Mo5Nb2Ti (Cm), -2.4% (001) biaxial strain
functional: PBEsol
electronic density of states near the Fermi level (within about 0.2 eV): 0.653 states/eV per atom

CdAg3 (Pnnm)
functional: PBE
electronic density of states near the Fermi level (within about 0.2 eV): 0.285 states/eV per atom

TiReSi (P-62m), +3% uniaxial strain along [0001]
functional: PBE
electronic density of states near the Fermi level (within about 0.2 eV): 0.269 states/eV per atom
strain energy: 9.993 meV/atom
uniaxial stress σ (positive in tension): 7.148 GPa

ZnGeN2 (P-6m2), at 1.5 GPa
functional: PW91
electronic density of states near the Fermi level (within about 0.2 eV): 0.378 states/eV per atom

C49 titanium disilicide, -3% [010] uniaxial strain, lateral dimensions fixed
functional: PBE
electronic density of states near the Fermi level (within about 0.2 eV): 0.267 states/eV per atom
strain energy: 9.148 meV/atom
uniaxial stress σ (positive in tension): -6.438 GPa

GaInNAs (R3m), uniaxial strain ∥ [0001]: -2%
functional: PBE
electronic density of states near the Fermi level (within about 0.2 eV): 0.091 states/eV per atom
strain energy: 3.548 meV/atom
uniaxial stress σ (positive in tension): -2.963 GPa

hexagonal close-packed ruthenium, at p = 7.5 GPa
functional: AM05
electronic density of states near the Fermi level (within about 0.2 eV): 0.768 states/eV per atom
⟨vF⟩: 6.763 10⁵ m/s

gamma′-Co3Ti
functional: PBE
electronic density of states near the Fermi level (within about 0.2 eV): 1.118 states/eV per atom
⟨vF⟩: 2.433 10⁵ m/s
spin polarization around the Fermi energy: -75.21 %
highest spin moment of any atom: 1.098 Bohr magnetons

ReSSe, sheet
functional: WC
electronic density of states near the Fermi level (within about 0.2 eV): 0.299 states/eV per atom

AgLi3 (Fm-3m)
functional: r²SCAN+D4
electronic density of states near the Fermi level (within about 0.2 eV): 0.347 states/eV per atom
⟨vF⟩: 8.116 10⁵ m/s

Ge3Sn2C3 (P3m1), at p = 6 GPa
functional: PBE
electronic density of states near the Fermi level (within about 0.2 eV): 0.308 states/eV per atom

FeCdSr2O4 (I4/mmm), -2.4% (100) biaxial strain
functional: LAK
electronic density of states near the Fermi level (within about 0.2 eV): 0.096 states/eV per atom
spin polarization around the Fermi energy: 30.95 %
highest spin moment of any atom: 3.467 Bohr magnetons

BiPb (Pm-3m)
functional: PBE+D3
electronic density of states near the Fermi level (within about 0.2 eV): 0.598 states/eV per atom
⟨vF⟩: 11.77 10⁵ m/s

CsCl-type RuSc, -3.6% [001] uniaxial strain, lateral dimensions fixed
functional: WC
electronic density of states near the Fermi level (within about 0.2 eV): 0.907 states/eV per atom
⟨vF⟩: 5.172 10⁵ m/s

NbVP2 (Imm2)
functional: SCAN
remark: doubtful
electronic density of states near the Fermi level (within about 0.2 eV): 0.218 states/eV per atom

Pd2SeTe, sheet, on the lattice of Ni2SeTe
functional: PBEsol
electronic density of states near the Fermi level (within about 0.2 eV): 0.799 states/eV per atom